Calculated properties

Compound, Case, Functional, Remark, Reactive adsorption energy from the gas (negative if exothermic) [eV]
"pyridine adsorbed on Si(100)-(2×1), with one F on each dimer atom", "coverage 0.85 per nm², reacted: its N on 1 Si, 1 of its C on 1 Si, inserted into a surface bond, and in the surface 1 Si-Si bond opened", HSE06-D3//r2SCAN+rVV10, not checked against measurements; other products may be lower, -0.66